DFT results

compound; space group; case; method; remark; Seebeck coefficient at 600 K and a carrier concentration of 1e+18 cm⁻³ [μV/K]; Seebeck coefficient at 600 K and a carrier concentration of 1e+19 cm⁻³ [μV/K]; Seebeck coefficient at 600 K and a carrier concentration of 1e+20 cm⁻³ [μV/K]; Seebeck coefficient at 600 K and a carrier concentration of 1e+21 cm⁻³ [μV/K]
double perovskite YBa2SbO6; No. 225; valence-band holes; HSE06 + SOC; -; 812; 613; 415; 218
Mo2SeS3; No. 187; valence-band holes; r²SCAN + SOC; The undoped crystal's own electrons and holes change the coefficient by 10 μV/K or more up to 10¹⁹ per cm³ at 900 K, and the second set's often at heavier doping and lower temperature too. Those values hang on the gap, and on giving electrons and holes the same relaxation time. r2SCAN usually makes a gap too narrow; 602; 408; 217; 78
Ba2LiSi3; No. 70; conduction electrons; r²SCAN + SOC; The undoped crystal's own electrons and holes change the coefficient by 10 μV/K or more up to 10¹⁸ per cm³ at 300 K, up to 10²⁰ at 600 K and up to 10²⁰ at 900 K, and the second set's often at heavier doping and lower temperature too. Those values hang on the gap, and on giving electrons and holes the same relaxation time. r2SCAN usually makes a gap too narrow. HSE06 gives these bands a gap of 0.35 eV; -112; -149; -245; -110
ZnSnAsP; I212121; holes; r²SCAN + SOC; The undoped crystal's own electrons and holes change the coefficient by 10 μV/K or more up to 10¹⁸ per cm³ at 900 K, and the second set's often at heavier doping and lower temperature too. Those values hang on the gap, and on giving electrons and holes the same relaxation time. r2SCAN usually makes a gap too narrow. HSE06 gives these bands a gap of 1.13 eV; 577; 382; 205; 79